{"compound": "ordered WGe0.5Si1.5", "space_group": "P2_1/m, no. 11", "system": "(1 0 0)-oriented surface, 9.1 Å thick layer", "method": "DFT-r2SCAN", "average nearest-neighbour interatomic distance [Å]": 2.567, "geometric slab thickness excluding atomic radii [Å]": 8.231, "smallest interatomic separation [Å]": 2.467}
{"compound": "scandium sesquiselenide", "space_group": "R-3m, no. 166", "system": "2D sheet, 1 ML", "method": "HSE06+D3", "average nearest-neighbour interatomic distance [Å]": 2.648, "thickness between the outermost atoms [Å]": 6.231, "cell parameter a [Å]": 3.860}
{"compound": "HfTi2SiO8", "space_group": "Imm2, no. 44", "system": "(1 0 0)-oriented surface, 9.6 Å thick layer", "method": "DFT-HSE06", "average nearest-neighbour interatomic distance [Å]": 1.799, "geometric slab thickness excluding atomic radii [Å]": 8.999, "smallest interatomic separation [Å]": 1.710}
{"compound": "WRh2", "space_group": "I4_1/amd, no. 141", "system": "(0 0 1)-oriented surface, 17.2 Å thick layer", "method": "DFT-r2SCAN", "average nearest-neighbour interatomic distance [Å]": 2.649, "geometric slab thickness excluding atomic radii [Å]": 15.31, "smallest interatomic separation [Å]": 2.572}
{"compound": "BaCuSn2", "space_group": "Cmcm, no. 63", "system": "(0 0 1)-oriented surface, 9.2 Å thick layer", "method": "DFT-r2SCAN", "average nearest-neighbour interatomic distance [Å]": 2.882, "geometric slab thickness excluding atomic radii [Å]": 7.354, "smallest interatomic separation [Å]": 2.584}
{"compound": "PdNi2Al3", "space_group": "P4/mmm, no. 123", "system": "(1 1 0)-oriented surface, 10.3 Å thick layer", "method": "DFT-r2SCAN", "average nearest-neighbour interatomic distance [Å]": 2.464, "geometric slab thickness excluding atomic radii [Å]": 8.365, "smallest interatomic separation [Å]": 2.370}
{"compound": "CaFeNiAs2", "space_group": "I-4m2, no. 119", "system": "(1 0 0)-oriented surface, 6.0 Å thick layer", "method": "DFT-r2SCAN", "remark": "not the ground state", "average nearest-neighbour interatomic distance [Å]": 2.449, "geometric slab thickness excluding atomic radii [Å]": 4.412, "smallest interatomic separation [Å]": 2.259}
{"compound": "KCd2F5", "space_group": "Immm, no. 71", "system": "(1 0 0)-oriented surface, 8.7 Å thick layer", "method": "DFT-HSE06", "average nearest-neighbour interatomic distance [Å]": 2.242, "geometric slab thickness excluding atomic radii [Å]": 8.205, "smallest interatomic separation [Å]": 2.131}
{"compound": "Hg2Zn2S3Te", "space_group": "P3m1, no. 156", "system": "(11-20)-oriented surface, 4.0 Å thick layer", "method": "DFT-r2SCAN", "average nearest-neighbour interatomic distance [Å]": 2.352, "geometric slab thickness excluding atomic radii [Å]": 3.300, "smallest interatomic separation [Å]": 2.242}
{"compound": "FeGaGe", "space_group": "Fddd, no. 70", "system": "(0 1 0)-oriented surface, 4.3 Å thick layer", "method": "DFT-r2SCAN", "average nearest-neighbour interatomic distance [Å]": 2.426, "geometric slab thickness excluding atomic radii [Å]": 3.054, "smallest interatomic separation [Å]": 2.346}
{"compound": "Co3Ge2", "space_group": "R-3m", "system": "(10-11) surface, 4.2 Å film", "method": "DFT-PBEsol", "average nearest-neighbour interatomic distance [Å]": 2.366, "geometric slab thickness excluding atomic radii [Å]": 3.333, "smallest interatomic separation [Å]": 2.346}
{"compound": "Sc5Bi", "space_group": "Cmmm", "system": "(100) surface, 6.7 Å film", "method": "DFT-r2SCAN", "average nearest-neighbour interatomic distance [Å]": 3.101, "geometric slab thickness excluding atomic radii [Å]": 4.497, "smallest interatomic separation [Å]": 3.036}
{"compound": "Tl2PtCl4Br2", "space_group": "I4/mmm", "system": "(101) surface, 11.4 Å film", "method": "DFT-HSE06", "average nearest-neighbour interatomic distance [Å]": 2.578, "geometric slab thickness excluding atomic radii [Å]": 8.965, "smallest interatomic separation [Å]": 2.317}
{"compound": "Ti2TaMo6", "space_group": "C2/m, no. 12", "system": "(0 1 0)-oriented surface, 13.2 Å thick layer", "method": "DFT-r2SCAN", "average nearest-neighbour interatomic distance [Å]": 2.651, "geometric slab thickness excluding atomic radii [Å]": 10.95, "smallest interatomic separation [Å]": 2.625}
{"compound": "Ti5Sb", "space_group": "Cmmm, no. 65", "system": "(0 1 0)-oriented surface, 6.5 Å thick layer", "method": "DFT-r2SCAN", "average nearest-neighbour interatomic distance [Å]": 2.838, "geometric slab thickness excluding atomic radii [Å]": 4.083, "smallest interatomic separation [Å]": 2.838}
{"compound": "GeSc2Te4", "space_group": "I-4m2", "system": "(100) surface, 5.8 Å film", "method": "DFT-r2SCAN", "average nearest-neighbour interatomic distance [Å]": 2.777, "geometric slab thickness excluding atomic radii [Å]": 3.769, "smallest interatomic separation [Å]": 2.734}
{"compound": "Ru2CoNi3", "space_group": "P3m1", "system": "(11-20) surface, 7.8 Å film", "method": "DFT-PBEsol", "average nearest-neighbour interatomic distance [Å]": 2.392, "geometric slab thickness excluding atomic radii [Å]": 6.559, "smallest interatomic separation [Å]": 2.308}
{"compound": "NbGa", "space_group": "I4_1/amd, no. 141", "system": "(0 0 1)-oriented surface, 19.7 Å thick layer", "method": "DFT-r2SCAN", "average nearest-neighbour interatomic distance [Å]": 2.579, "geometric slab thickness excluding atomic radii [Å]": 17.31, "smallest interatomic separation [Å]": 2.455}
{"compound": "HfNbTi2O8", "space_group": "Cmmm, no. 65", "system": "(0 1 0)-oriented surface, 10.0 Å thick layer", "method": "DFT-r2SCAN", "average nearest-neighbour interatomic distance [Å]": 1.931, "geometric slab thickness excluding atomic radii [Å]": 9.218, "smallest interatomic separation [Å]": 1.826}
{"compound": "FePd4", "space_group": "I4/m", "system": "(110) surface, 8.6 Å film", "method": "DFT-PBEsol", "average nearest-neighbour interatomic distance [Å]": 2.626, "geometric slab thickness excluding atomic radii [Å]": 7.446, "smallest interatomic separation [Å]": 2.603}
{"compound": "ordered YAs0.5Sb0.5", "space_group": "P6_3/mmc, no. 194", "system": "(11-20)-oriented surface, 6.2 Å thick layer", "method": "DFT-r2SCAN", "average nearest-neighbour interatomic distance [Å]": 2.850, "geometric slab thickness excluding atomic radii [Å]": 4.610, "smallest interatomic separation [Å]": 2.766}
{"compound": "Sc4In2O", "space_group": "I4/mmm, no. 139", "system": "(0 0 1)-oriented surface, 22.6 Å thick layer", "method": "DFT-r2SCAN", "average nearest-neighbour interatomic distance [Å]": 2.488, "geometric slab thickness excluding atomic radii [Å]": 19.98, "smallest interatomic separation [Å]": 2.164}
{"compound": "Sc2BiSe", "space_group": "R3m, no. 160", "system": "(11-20)-oriented surface, 7.8 Å thick layer", "method": "DFT-r2SCAN", "average nearest-neighbour interatomic distance [Å]": 2.702, "geometric slab thickness excluding atomic radii [Å]": 6.762, "smallest interatomic separation [Å]": 2.584}
{"compound": "V2Co2Au", "space_group": "P4/mbm, no. 127", "system": "(1 0 0)-oriented surface, 10.2 Å thick layer", "method": "DFT-PBEsol", "average nearest-neighbour interatomic distance [Å]": 2.411, "geometric slab thickness excluding atomic radii [Å]": 8.684, "smallest interatomic separation [Å]": 2.296}
{"compound": "V7Fe6", "space_group": "R-3m, no. 166", "system": "(10-11)-oriented surface, 8.0 Å thick layer", "method": "DFT-PBEsol", "remark": "doubtful", "average nearest-neighbour interatomic distance [Å]": 2.333, "geometric slab thickness excluding atomic radii [Å]": 7.321, "smallest interatomic separation [Å]": 2.299}
{"compound": "RuCo2Al", "system": "film, in (110) orientation,, ca. 8 Å thick, outermost aluminum exchanged for gallium", "method": "DFT-PBEsol", "average nearest-neighbour interatomic distance [Å]": 2.446, "thickness between the outermost atoms [Å]": 6.374, "shortest interatomic distance between a substituted site and the remainder of the film [Å]": 2.544}
{"compound": "HfNi2B2", "space_group": "I4/mmm, no. 139", "system": "(1 0 0)-oriented surface, 6.8 Å thick layer", "method": "DFT-r2SCAN", "average nearest-neighbour interatomic distance [Å]": 2.027, "geometric slab thickness excluding atomic radii [Å]": 5.055, "smallest interatomic separation [Å]": 1.765}
{"compound": "TiV2C2", "space_group": "Immm, no. 71", "system": "(0 1 0)-oriented surface, 4.0 Å thick layer", "method": "DFT-r2SCAN", "average nearest-neighbour interatomic distance [Å]": 2.009, "geometric slab thickness excluding atomic radii [Å]": 2.266, "smallest interatomic separation [Å]": 1.965}
{"compound": "dicobalt boride", "space_group": "I4/mcm, no. 140", "system": "(1 0 0)-oriented surface, 7.4 Å thick layer", "method": "DFT-PBEsol", "average nearest-neighbour interatomic distance [Å]": 2.029, "geometric slab thickness excluding atomic radii [Å]": 6.311, "smallest interatomic separation [Å]": 1.991}
{"compound": "Sc4PtNi3", "space_group": "R-3m, no. 166", "system": "(11-20)-oriented surface, 6.7 Å thick layer", "method": "DFT-r2SCAN", "average nearest-neighbour interatomic distance [Å]": 2.636, "geometric slab thickness excluding atomic radii [Å]": 4.559, "smallest interatomic separation [Å]": 2.525}
{"compound": "AgSn2Bi", "space_group": "Cmcm, no. 63", "system": "(0 0 1)-oriented surface, 8.5 Å thick layer", "method": "DFT-PBEsol", "average nearest-neighbour interatomic distance [Å]": 2.920, "geometric slab thickness excluding atomic radii [Å]": 7.072, "smallest interatomic separation [Å]": 2.848}
{"compound": "Cs2SbOF5", "space_group": "I4mm, no. 107", "system": "(1 0 0)-oriented surface, 9.5 Å thick layer", "method": "DFT-HSE06", "average nearest-neighbour interatomic distance [Å]": 2.190, "geometric slab thickness excluding atomic radii [Å]": 8.882, "smallest interatomic separation [Å]": 1.829}